formula	case	method	remark	removal energy (at the easiest site found, with any ligands taken from the surface) [eV]
initially clean InP(110) after adsorption of 2.7 F atoms per nm²	removal of one surface atom as PF3(g), 1.47 nm² surface cell	HSE06//r2SCAN+rVV10	not checked against measurements; a rebuilt layer, which a real surface needn't reach; an upper bound	0.95
Cl-capped Ge(111) (Cl:Ge = 1:1 in the top layer) carrying 7.2 adsorbed O per nm²	removal of one surface atom as GeCl(g), 1.25 nm² surface cell	r2SCAN+rVV10	not checked against measurements; a rebuilt layer, which a real surface needn't reach; an upper bound	5.12
4H-SiC(0001):H (1 ML H on the top Si layer) after substitution of 3.1 H nm⁻² by Br	removal of one surface atom as SiBr(g), 0.98 nm² surface cell	r2SCAN+rVV10	not checked against measurements; an upper bound; on the hexagonally stacked one of this polytype's two terraces	9.43
clean Ir(111) surface after uptake of 5.2 O atoms/nm²	removal of one surface atom as IrO3(g), 0.76 nm² surface cell	RPBE//r2SCAN+rVV10	not checked against measurements; an upper bound	4.33
originally adsorbate-free amorphous HfO$_2$ following an uptake of 5.0 HBr per nm²	removal of one surface atom as H2O(g), 1.20 nm² surface cell	HSE06//r2SCAN+rVV10	not checked against measurements; a rebuilt layer, which a real surface needn't reach; an upper bound; one patch of a glass that a learned potential made	1.23
initially bare GaAs(110), after adsorbing 0.7 O per nm²	removal of one surface atom as AsO(g), 1.35 nm² cell	RPBE//r2SCAN+rVV10	not checked against measurements; a rebuilt layer, which a real surface needn't reach; an upper bound	3.66
GaN (0001) face bearing NH$_3$ on one in four first-layer Ga atoms and NH$_2$ on all the others, once it has adsorbed 3.8 HCl/nm²	removal of one surface atom as GaCl3(g), 1.05 nm² surface cell	r2SCAN+rVV10	not checked against measurements; a rebuilt layer, which a real surface needn't reach; an upper bound; the polar slab has an unscreened field	3.93
O/Si$_{0.5}$Ge$_{0.5}$(100)-p(2×2) (buckled dimers) at 9.8 O nm⁻², from the clean surface	removal of one surface atom as GeO(g), 1.23 nm² surface cell	r2SCAN+rVV10	not checked against measurements; a rebuilt layer, which a real surface needn't reach; an upper bound; one random arrangement of the alloy	6.23
initially bare Rh(100), after adsorbing 7.0 Cl per nm²	removal of one surface atom as Rh(g), 1.15 nm² cell	RPBE//r2SCAN+rVV10	not checked against measurements; an upper bound; its electronic state is in doubt; r2SCAN+rVV10's magnetism here may be an artefact	4.69
initially bare α-MoO3(010), after adsorbing 3.1 HCl per nm²	removal of one surface atom as H2O(g), 1.29 nm² cell	r2SCAN+rVV10	not checked against measurements; a rebuilt layer, which a real surface needn't reach; an upper bound; the slab may be too thin	1.18
Cl/Si(111), coverage 10.4 Cl nm⁻², adsorbed on the clean 2×2 adatom/rest-atom reconstruction	removal of one surface atom as SiCl4(g), 1.53 nm² surface cell	RPBE//r2SCAN+rVV10	not checked against measurements; a rebuilt layer, which a real surface needn't reach; an upper bound	-0.60
AlN(0001), with OH on three in four of the top Al atoms and H2O on the rest, after adsorbing 1.0 HF per nm²	removal of one surface atom as NH3(g), 1.00 nm² cell	RPBE//r2SCAN+rVV10	not checked against measurements; a rebuilt layer, which a real surface needn't reach; an upper bound; the polar slab has an unscreened field; the starting surface has a lower form	0.56
initially clean rutile SnO$_2$(110) with 3.1 adsorbed HF molecules per nm²	removal of one surface atom as H2O(g), 1.29 nm² surface cell	rev-vdW-DF2//r2SCAN+rVV10	not checked against measurements; an upper bound; sensitive to the slab's thickness	3.36
initially bare diamond(100), with symmetric dimers (2×1), after adsorbing 4.0 HCl per nm²	removal of one surface atom as CCl2(g), 1.01 nm² surface cell	HSE06//r2SCAN+rVV10	not checked against measurements; an upper bound; r2SCAN+rVV10's magnetism here may be an artefact	9.27
SrO-terminated tetragonal SrTiO$_3$(001), initially clean, with 2.5 HF nm⁻² adsorbed	removal of one surface atom as H2O(g), 1.21 nm² surface cell	RPBE//r2SCAN+rVV10	not checked against measurements; an upper bound	1.18
initially clean β-Si$_3$N$_4$(10$\bar{1}$0) with 3.0 N/nm² replaced by Br (3 Br per N)	removal of one surface atom as SiBr4(g), 1.32 nm² surface cell	RPBE//r2SCAN+rVV10	not checked against measurements; a rebuilt layer, which a real surface needn't reach; an upper bound; this coverage is unstable against its neighbours, or a lower structure was missed	2.92